{"formula": "amorphous InGaZnO4 (cooled at 3 K/ps)", "case": "nearest metal to an H on metal at an O vacancy holding one H (charge -1; with two electrons trapped on metals)", "xc": "r²SCAN ΔSCF", "remark": "not checked against measurements; a learned potential made the glass; without the cell's charged background, about 0.2 eV higher per unit of positive charge; most sites may ionize in a larger cell; most sites are probably less stable than at charge +1", "core-level In 3d binding-energy shift (relative to its element's mean in the defect-free film, mean over 5 sites where that is In) [eV]": -0.17, "core-level In 3d binding-energy shift (relative to its element's mean in the defect-free film, lowest of 5 sites where that is In) [eV]": -0.58, "core-level In 3d binding-energy shift (relative to its element's mean in the defect-free film, highest of 5 sites where that is In) [eV]": 0.22}